## monoclinic AgIn$_{2}$NiBiSb (space group C2, #5)
DFT (PBEsol) results
V/N: 21.3 Å^3/atom